We ran r2SCAN+SOC on orthorhombic Nb2RuIrO8 (Imm2) ((001) in-plane biaxial strain of +1.5%) and found that its largest on-site spin moment is 0.718 μB and its maximum absolute site-resolved orbital moment m_orb is 0.040 μB.